1. Pu (Fddd), (010) surface, 12.4 Å film: r2SCAN+SOC (remark: doubtful: it includes the strain energy of another functional's geometry) surface energy σ 1.92 J/m2
2. tetragonal MnRh2S4 (I4_1/amd), Pd replacing Rh, on 1 of 8 sublattice sites: BEEF-vdW (remark: doubtful) total magnetization of the cell 0.000 μ_B, largest single-site spin moment (m_max) 4.003 μ_B